Calculations on an In atom (bonded to 5 O at 2.03 to 2.17 Å) in amorphous indium gallium oxide with an atomic In:Ga ratio of 2:1 (pristine, quenched model 7) with r2SCAN (remark: such values missed their lab check, which had only other elements; a learned potential made the glass) yield a C_Q(¹¹⁵In) of -228 MHz and an EFG asymmetry parameter η of 0.41.
Calculations on an In atom (bonded to 5 O; 3.41 Å from the defect) at interstitial H (charge +1; as a hydroxyl; nearest metals Zn at 2.4 Å, In at 2.6 Å, In at 2.8 Å, In at 2.8 Å and In at 3.4 Å) in amorphous indium zinc oxide with an atomic In:Zn ratio of 2:1 with HSE06 on r²SCAN geometries (remark: such values missed their lab check, which had only other elements; a learned potential made the glass; includes a lasting rearrangement of the glass) yield a C_Q(¹¹⁵In) of 134 MHz.
With r2SCAN, we obtain for an In atom (with a share of the trapped electrons; neighbours O at 2.16, 2.16, 2.21, 2.23 and 2.26 Å; nearest metal Ga at 2.93 Å; 3.87 Å from the defect) at interstitial H (charge -1; as a hydroxyl; nearest metals In at 2.4 Å, Ga at 2.5 Å, In at 2.5 Å, In at 2.6 Å and Zn at 2.7 Å) in a-In–Ga–Zn–O with cation ratio In:Ga:Zn = 4:1:1 (remark: such values missed their lab check, which had only other elements; a learned potential made the glass; it may ionize in a larger cell; metals trap two of the electrons, and in HSE06 such forms are almost never as stable as charge +1; includes a lasting rearrangement of the glass) a C_Q(¹¹⁵In) of 114 MHz and an EFG asymmetry parameter η of 0.27.
Calculations on an In atom (bonded to 5 O; 3.42 Å from the defect) at interstitial H (charge +1; as a hydroxyl; nearest metals In at 2.5 Å, In at 2.6 Å, In at 2.7 Å, Ga at 2.7 Å and Zn at 3.0 Å) in a-In–Ga–Zn–O with cation ratio In:Ga:Zn = 5:1:6 with r2SCAN (remark: such values missed their lab check, which had only other elements; a learned potential made the glass) yield a C_Q(¹¹⁵In) of -138 MHz and an EFG asymmetry parameter η of 0.49.
Calculations on an In atom (bonded to 5 O; to 6 O without the defect; 1.93 Å from the defect) at an O vacancy (charge 0; the missing O was bonded to 1 In, 1 Ga and 1 Zn; nearest metals Ga at 1.6 Å, Zn at 1.6 Å, In at 1.9 Å, Ga at 3.5 Å and Ga at 3.6 Å) in amorphous InGaZnO4 (cooled at 3 K/ps) with HSE06 on r²SCAN geometries (remark: such values missed their lab check, which had only other elements; a learned potential made the glass) yield a C_Q(¹¹⁵In) of -101 MHz.
With LAK on r²SCAN geometries, we obtain for an In atom (bonded to 5 O; 3.58 Å from the defect) at an O vacancy (charge 0; the missing O was bonded to 3 Ga; nearest metals Ga at 1.4 Å, Ga at 1.7 Å, Ga at 2.4 Å, Ga at 3.5 Å and In at 3.6 Å) in a-In–Ga–Zn–O with cation ratio In:Ga:Zn = 1:4:1 (remark: such values missed their lab check, which had only other elements; a learned potential made the glass) a C_Q(¹¹⁵In) of 283 MHz.
Calculations on an In atom (bonded to 5 O; 2.83 Å from the defect) at interstitial H (charge -1; as a hydroxyl; nearest metals In at 2.5 Å, In at 2.7 Å, In at 2.8 Å, In at 2.8 Å and In at 3.1 Å) in amorphous indium zinc oxide with an atomic In:Zn ratio of 1:1 with HSE06 on r²SCAN geometries (remark: such values missed their lab check, which had only other elements; a learned potential made the glass; it may ionize in a larger cell; metals trap two of the electrons, and in HSE06 such forms are almost never as stable as charge +1) yield a C_Q(¹¹⁵In) of 151 MHz.
Calculations on an In atom (bonded to 5 O and 1 H; to 6 O without the defect; 2.04 Å from the defect) at an O vacancy holding one H (charge +1; as H on metal; the missing O was bonded to 2 In and 2 Zn; nearest metals Zn at 2.0 Å, In at 2.2 Å, Zn at 2.3 Å, In at 2.4 Å and In at 2.8 Å) in amorphous In-Zn oxide (In:Zn = 1:5) with r2SCAN (remark: such values missed their lab check, which had only other elements; a learned potential made the glass) yield a C_Q(¹¹⁵In) of -126 MHz and an EFG asymmetry parameter η of 0.49.
With LAK on r²SCAN geometries, we obtain for an In atom (bonded to 5 O; to 6 O without the defect; 2.52 Å from the defect) at an O vacancy holding one H (charge +1; as H on metal; the missing O was bonded to 1 In and 2 Ga; nearest metals Ga at 1.6 Å, In at 2.5 Å, Ga at 2.8 Å, Ga at 2.8 Å and In at 3.2 Å) in a-In–Ga–Zn–O with cation ratio In:Ga:Zn = 2:3:1 (remark: such values missed their lab check, which had only other elements; a learned potential made the glass; includes a lasting rearrangement of the glass) a C_Q(¹¹⁵In) of 332 MHz.
With r2SCAN, we obtain for an In atom (bonded to 6 O at 2.02 to 2.46 Å) in amorphous In-Zn oxide (In:Zn = 5:1) (defect-free, quenched sample 3) (remark: such values missed their lab check, which had only other elements; a learned potential made the glass) a C_Q(¹¹⁵In) of 331 MHz and an EFG asymmetry parameter η of 0.81.
With r2SCAN, we obtain for an In atom (bonded to 6 O at 2.09 to 2.33 Å) in amorphous In-Ga oxide (In:Ga = 3:1) (defect-free, quenched sample 7) (remark: such values missed their lab check, which had only other elements; a learned potential made the glass; the sign means little, as η is near 1) a C_Q(¹¹⁵In) of 185 MHz and an EFG asymmetry parameter η of 0.95.
With r2SCAN, we obtain for an In atom (bonded to 5 O at 2.05 to 2.18 Å) in a-In–Ga–Zn–O with cation ratio In:Ga:Zn = 3:2:1 (pristine, quenched model 6) (remark: such values missed their lab check, which had only other elements; a learned potential made the glass) a C_Q(¹¹⁵In) of 147 MHz and an EFG asymmetry parameter η of 0.65.
Calculations on an In atom (bonded to 5 O at 2.09 to 2.22 Å) in amorphous indium zinc oxide with an atomic In:Zn ratio of 1:2 (pristine, quenched model 3) with r2SCAN (remark: such values missed their lab check, which had only other elements; a learned potential made the glass) yield a C_Q(¹¹⁵In) of 113 MHz and an EFG asymmetry parameter η of 0.71.
With r2SCAN, we obtain for an In atom (bonded to 5 O at 2.01 to 2.56 Å) in amorphous indium gallium oxide with an atomic In:Ga ratio of 1:2 (pristine, quenched model 5) (remark: such values missed their lab check, which had only other elements; a learned potential made the glass) a C_Q(¹¹⁵In) of 390 MHz and an EFG asymmetry parameter η of 0.41.
Calculations on an In atom (bonded to 6 O; 3.70 Å from the defect) at interstitial H (charge -1; as a hydroxyl; nearest metals Zn at 2.5 Å, In at 2.6 Å, In at 2.8 Å, In at 2.9 Å and In at 3.3 Å) in a-In–Ga–Zn–O with cation ratio In:Ga:Zn = 10:1:1 with LAK on r²SCAN geometries (remark: such values missed their lab check, which had only other elements; a learned potential made the glass; it may ionize in a larger cell; metals trap two of the electrons, and in HSE06 such forms are almost never as stable as charge +1) yield a C_Q(¹¹⁵In) of -138 MHz.
With r2SCAN, we obtain for an In atom (bonded to 6 O; to 5 O without the defect; 2.98 Å from the defect) at interstitial H (charge +1; as a hydroxyl; nearest metals In at 2.7 Å, Zn at 2.9 Å, In at 3.0 Å, Zn at 3.0 Å and In at 3.0 Å) in amorphous In-Ga-Zn oxide (In:Ga:Zn = 2:2:1) (remark: such values missed their lab check, which had only other elements; a learned potential made the glass; includes a lasting rearrangement of the glass) a C_Q(¹¹⁵In) of -185 MHz and an EFG asymmetry parameter η of 0.13.
Calculations on an In atom (bonded to 6 O; 3.45 Å from the defect) at interstitial H (charge -1; as a hydroxyl; nearest metals In at 2.5 Å, In at 2.6 Å, In at 2.8 Å, In at 2.9 Å and In at 3.3 Å) in In₂O₃ in the amorphous state with LAK on r²SCAN geometries (remark: such values missed their lab check, which had only other elements; a learned potential made the glass; it may ionize in a larger cell; metals trap two of the electrons, and in HSE06 such forms are almost never as stable as charge +1) yield a C_Q(¹¹⁵In) of -223 MHz.
With HSE06 on r²SCAN geometries, we obtain for an In atom (bonded to 5 O; 3.87 Å from the defect) at an O vacancy holding one H (charge -1; as H on metal; the missing O was bonded to 2 In and 1 Ga; nearest metals Ga at 1.5 Å, In at 1.8 Å, In at 2.3 Å, Ga at 3.0 Å and Ga at 3.3 Å) in amorphous In-Ga oxide (In:Ga = 1:1) (remark: such values missed their lab check, which had only other elements; a learned potential made the glass; it may ionize in a larger cell; metals trap two of the electrons, and in HSE06 such forms are almost never as stable as charge +1) a C_Q(¹¹⁵In) of 310 MHz.
With HSE06 on r²SCAN geometries, we obtain for an In atom (bonded to 5 O; 2.33 Å from the defect) at an O vacancy (charge +2; the missing O was bonded to 2 In and 1 Zn; nearest metals Zn at 2.3 Å, In at 2.3 Å, In at 2.8 Å, In at 3.1 Å and In at 3.2 Å) in amorphous In-Ga-Zn oxide (In:Ga:Zn = 2:1:3) (remark: such values missed their lab check, which had only other elements; a learned potential made the glass; the sign means little, as η is near 1) a C_Q(¹¹⁵In) of -208 MHz.
With LAK on r²SCAN geometries, we obtain for an In atom (bonded to 5 O; 3.75 Å from the defect) at an O vacancy with one H 2.3 Å away (charge -1; as H on metal; the missing O was bonded to 2 In and 1 Zn; the metals nearest to the vacant site are In at 1.6 Å, In at 1.8 Å, Zn at 2.3 Å, Zn at 2.8 Å and Zn at 3.3 Å) in a-In–Ga–Zn–O with cation ratio In:Ga:Zn = 2:1:2 (remark: such values missed their lab check, which had only other elements; a learned potential made the glass; metals trap two of the electrons, and in HSE06 such forms are almost never as stable as charge +1) a C_Q(¹¹⁵In) of 164 MHz.
With r2SCAN, we obtain for an In atom (bonded to 5 O; 2.83 Å from the defect) at interstitial H (charge +1; as a hydroxyl; nearest metals In at 2.6 Å, In at 2.6 Å, In at 2.6 Å, Ga at 2.7 Å and In at 2.8 Å) in a-In–Ga–Zn–O with cation ratio In:Ga:Zn = 3:1:1 (remark: such values missed their lab check, which had only other elements; a learned potential made the glass; includes a lasting rearrangement of the glass) a C_Q(¹¹⁵In) of -250 MHz and an EFG asymmetry parameter η of 0.74.